Simulation summary

DFT (PBEsol) run on Sr2Mg4InGe3 [P-4m2], neutral Ge vacancy (4-fold site), 30-atom cell, from the pure elements finished: formation energy E_f = 1.27 eV
DFT (PBEsol) run on TiSi2NbC4 [P3m1], V_{Nb}^{0} center, 32-atom cell, from the pure elements finished: formation energy E_f = 4.19 eV